First-principles data

* ScMgCu2 (Fm-3m): DFT-PBEsol square-wire resistivity ρ (w = 8 nm, T = 300 K, SOC included) 20.6 μΩ-cm
* rhombohedral Pt6SbAsTe2 (R3m): DFT-PBEsol square-wire resistivity ρ (w = 8 nm, T = 300 K, SOC included) 31.3 μΩ-cm
* cubic Au2MgSc (Fm-3m): DFT-PBEsol square-wire resistivity ρ (w = 8 nm, T = 300 K, SOC included) 24.4 μΩ-cm
* tetragonal Co2LuSi2 (I4/mmm): DFT-PBEsol square-wire resistivity ρ (w = 8 nm, T = 300 K, SOC included) 19.6 μΩ-cm
* 1T-PtTe2: DFT-PBEsol square-wire resistivity ρ (w = 8 nm, T = 300 K, SOC included) 41.0 μΩ-cm